Computed values

| crystal | symmetry | case | method | remark | result |
|---|---|---|---|---|---|
| xenon (Xe) | Im-3m | sheared by +2.4% between the [001] and [110] axes | rVV10 | - | elastic strain energy 0.565 meV per atom; shear stress τ 0.135 GPa |
| C7H8S | P21 | at 6 GPa | r2SCAN+rVV10 | - | mean atomic volume 7.9 Å³ per atom |
| europium tin zinc telluride (Eu3SnZnTe5) | R3m | - | PBEsol | doubtful | density of electronic states g(E) within roughly 0.2 eV on either side of the Fermi level 1.325 states/eV per atom |
| Hf3Fe4Sn intermetallic | R-3m | - | r2SCAN | - | mean atomic volume 15.0 Å³ per atom |
| tantalum platinum silicide (TaPtSi) | Pnma | (001) biaxial strain, ε = +0.75% | r2SCAN+D3(BJ)-ATM+SOC | - | density of electronic states g(E) within roughly 0.4 eV on either side of the Fermi level 0.476 states/eV per atom; elastic strain energy 1.889 meV per atom; half-trace of the in-plane stress tensor (compression negative) 2.697 GPa |
| lanthanum copper fluoride (LaCuF6) | R-3m | - | MS-PBEl | doubtful: it includes the strain energy of another functional's geometry | E_f -2.64 eV atom⁻¹ |
| cesium sodium vanadium selenide (CsNa2VSe4) | I-42m | - | r2SCAN | - | polycrystalline shear modulus in the Voigt-Reuss-Hill approximation 7.14 GPa; Young's modulus E in the Hill approximation 19.18 GPa; single-crystal elastic constant C11 39.84 GPa; single-crystal elastic constant C12 17.75 GPa; single-crystal elastic constant C13 11.94 GPa |
| sodium vanadium telluride (Na3VTe4) | I-43m | - | PBEsol | - | E_f -0.53 eV atom⁻¹ |
| CuIr7 intermetallic | Fm-3m | (001) biaxial strain, ε = -3% | r2SCAN | - | density ρ 21.55 g/cm3; average nearest-neighbor distance ⟨d_NN⟩ 2.623 Å; minimum first-shell distance around Cu 2.623 Å; longest Cu–X distance (X = first-shell neighbor) 2.708 Å; out-of-plane strain ε_⊥ for the (001) orientation 3.211 % |
| calcium tin fluoride (Ca3SnF2) | Cmcm | at a pressure of 1.5 GPa | HSE06 | doubtful | effective mass of electrons 0.54 m0 |
| magnesium manganese selenide (MgMn5Se6) | P-62m | - | HSE06 | - | calculated band gap 1.64 eV |
| Mn3Co4Pt3 intermetallic | P3m1 | - | LDA | doubtful: the run may have ended in a false, metastable or unconverged electronic or spin state | magnetic moment 0.59 μ_B/atom |
| AlAuCuInTe4 | I-4 | +1.6% (110) biaxial strain, out-of-plane dimension fixed | HISS | - | calculated band gap 1.03 eV |
| FePd2PtNi4 intermetallic | Pmmm | - | r2SCAN | - | density ρ 11.55 g/cm3; average nearest-neighbor distance ⟨d_NN⟩ 2.547 Å; a 3.588 Å; cell length b 3.754 Å; c lattice constant 7.458 Å; average distance from the Pd site to its 12 nearest neighbors 2.610 Å |
| ScZnBi | I4/mmm | - | r2SCAN | - | calculated band gap 0.00 eV |
| titanium zinc gallium germanide (Ti10Zn8GaGe) | I4/mmm | - | PBEsol | - | lowest zone-center optical phonon frequency (negative if imaginary) 68.63 cm⁻¹ |
| silver phosphide (Ag3P11) | Cm | - | revTPSS | - | hole effective mass (harmonic mean over directions) 0.337 m0 |
| tantalum rhenium telluride (TaReTe4) | Pmma | - | r2SCAN+rVV10 | - | hole effective mass (harmonic mean over directions) 1.128 m0; largest normal-mode wavenumber at the simulation cell's Brillouin-zone center 238.4 cm⁻¹; median optical transition energy E_med 3.225 eV; energy per atom referenced to the Pmmn atomic arrangement 3.039 meV per atom |
| FeCoCd | P63/mmc | - | r2SCAN | - | density of electronic states g(E) within roughly 0.2 eV on either side of the Fermi level 0.839 states/eV per atom; spin polarisation in the vicinity of the Fermi level -58.87 %; largest atomic spin magnetic moment 3.048 Bohr magnetons |
| Sr2PbSnO | P4/mmm | - | BLYP | - | E_f -1.32 eV atom⁻¹ |
| Fe3SnSe2 | P63/mmc | - | rVV10 | - | E_f 0.06 eV atom⁻¹ |
| CoPtAgCu intermetallic | Pmm2 | - | r2SCAN | - | mean atomic volume 14.1 Å³ per atom |
| cesium scandium telluride (CsScTe2) | P63/mmc | - | PBEsol | - | θ_D from elastic constants 191.4 K |
| Mg3Pb4S7 | R-3m | - | MGGAC | - | calculated minimum direct band gap 1.331 eV |